Simulation summary

Task: estimate the HSE06 result for GaGeSe (P-3m1).
Answer: minimum vertical separation between the two lowest conduction bands near the CBM (HSE06, up to 5 eV) 0.56 eV and in-plane averaged me* (HSE06) 0.12 m_0